{"formula": "Mn2Sn2Y", "sg": "I4/mmm, No. 139", "case": "on the lattice of YMn2Ge2", "xc": "HSE06 hybrid DFT", "average DOS within approximately ±0.2 eV of the Fermi level [states/eV per atom]": 0.242, "spin polarization near the Fermi level [%]": -31.08, "maximum local spin moment [μ_B]": 4.026}